{"compound": "Rb2TeBr5Cl", "space_group": "I4mm, tetragonal", "method": "r2SCAN", "remark": "doubtful: the cell and its end members may not have kept one structure", "ΔH_mix relative to Rb2TeCl6 (Fm-3m) and Rb2TeBr6 (Fm-3m) [meV per atom]": 2.725}